First-principles data

compound & space group & system & theory & remark & result \\
\hline
polar orthorhombic (Pca21) ZrO2 with Sr on 3.12% of the cation sites and compensating vacancies on 1.56% of the O sites & - & (001) film at -1% biaxial strain, one quasi-random Zr31SrO63 cell, single domain, axis 1 the long one and 3 along the polarization as counted from fluorite & r2SCAN+rVV10 & not checked against measurements & effective thin-film piezoelectric coefficient d33,f (substrate-clamped, along the surface normal) -3.58 pm/V \\
tetragonal TiAl & P4/mmm & O_i, ground-state configuration, O adjacent to 1 Al and 4 Ti & r2SCAN & run without spin, though r2SCAN would give the crystal moments & q_Bader(O) -1.62 e; O Bader volume 10.5 Å3 \\
Cl/Si(100)-(2×1) (1 ML, one Cl per dimer atom) & - & C atom (in C4H10Ga; bonded to 3 H and C; one of 2 alike) of reacted GaEt3 (split into C4H10ClGa (with Cl from the slab, with no bond to the surface) and C2H5 (on Si)), areal coverage of 0.85 per square nanometer & HSE06 ΔSCF on r2SCAN+rVV10 geometries & not checked against measurements; other products may be lower & C 1s XPS chemical shift vs. C bonded to 3 H and one C in gaseous TEGa -0.80 eV \\
c-CH(CH2CH3)CH2CH2CH2CH2/Ru(0001) & - & - & r2SCAN+rVV10//rev-vdW-DF2 & the same calculation in rev-vdW-DF2 missed its lab check & adsorbate binding energy (negative = attractive) -1.07 eV; energy of formation from CH4(g) and H2(g) 4.20 eV \\
bond scission in Mo(NH)(OH)* to give Mo(OH)* and NH* on a β-Mo2N(001) slab terminated by Mo and N atoms & - & - & harmonic transition-state theory on r2SCAN+rVV10//rev-vdW-DF2 & the same calculation in rev-vdW-DF2 missed its lab check on barriers & 200 °C forward rate constant, log10(k/s⁻¹) -1.7; 300 °C forward rate constant, log10(k/s⁻¹) 1.2; 400 °C forward rate constant, log10(k/s⁻¹) 3.2; log10 of the reverse reaction rate per site in s⁻¹ at unit coverages and 300 °C 7.4 \\
reactant complex of the gas-phase reaction Ru(dmbd)(CO)2 + cyclo[NHSiH2NHSiH2] → RuH(cyclo[NSiH2NHSiH2])(dmbd)(CO)2 & - & singlet; second reactant: a molecular model of a silazane ring of two Si; surface modeled: silicon nitride; dmbd: 2,3-dimethylbutadiene & PW6B95-D3(BJ)//ωB97X-D3(BJ) & not checked against measurements; a structure keeps a stray imaginary mode & enthalpy minus the summed enthalpies of the isolated reactants, all at 298 K -115.8 kJ/mol \\
an O vacancy holding one H in amorphous Ga2O3 & - & mean over sites & HSE06 & a learned potential made the glass; not checked against measurements; the RPA puts such levels lower in energy & transition level ε(+1/−1) measured down from the CBM -0.06 eV; position of the +1/-1 charge-state transition below the conduction band bottom, once each charge state has taken any downhill hop -0.12 eV \\
unimolecular decomposition of the free ZrCl2Br2 cation to Br + ZrCl2Br⁺ & - & - & ωB97M-V//ωB97X-D3(BJ) & not checked against measurements & energy change on dissociation at 0 K 1.47 eV \\
gas-phase dissociation Y(EtCp)2⁺ (rearranged) → Y(EtCp) + EtCp⁺ & - & - & ωB97M-V//ωB97X-D3(BJ) & not checked against measurements; a ground state's spin is unsure & energy change on dissociation at 0 K 7.80 eV \\
the gas-phase reaction GeH3(nPr) → GeH2 + C3H8 & - & - & ωB97M-V//PBE0-D3(BJ) & this method missed its lab check & one-step enthalpy of the transition state relative to the reactants at 298 K 249.7 kJ/mol; single-step barrier height in Gibbs free energy at 298 K and 1 bar 247 kJ/mol; single-step barrier height in Gibbs free energy at 500 K and 1 bar 245 kJ/mol; single-step barrier height in Gibbs free energy at 700 K and 1 bar 244 kJ/mol \\
a-Al2O3 with an OH site density of 7.2 sites/nm² & - & reaction O-H* + MoCl5 → O-MoCl4* + HCl at a full inhibitor layer of phenol (bound by phenol + OH* → C6H5O* + H2O; 3.6 per nm²), in-plane cell area 1.11 nm², pressure of the gas 10 Pa & transition-state theory on optB88-vdW//r2SCAN+rVV10 & not checked against measurements; from a constrained structure, not a true saddle; one patch of a glass that a learned potential made; the slab has a lower form; with estimated vibrations & log10[k(400 °C)/s⁻¹] for the adsorbed precursor state reacting -5.7 \\
hexagonal MoSe2 (2H, P63/mmc) with 12.5% Ta occupancy of the Mo site (2.0×10²¹ Ta atoms/cm³) & - & layered bulk, neutral dopants in a periodic supercell, undoped r2SCAN+rVV10 lattice parameters, without SOC & LAK on r2SCAN+rVV10 geometries & not checked against measurements & energy of the conduction valley at 0.25 of the way from K to H relative to the band edge (undoped host) 0.172 eV; change on doping in the energy of the conduction valley at 0.25 of the way from K to H relative to the band edge 0.022 eV; depth of the valence valley at K below the valence band edge (undoped host) 0.315 eV; change on doping in the depth of the valence valley at K below the valence band edge 0.051 eV \\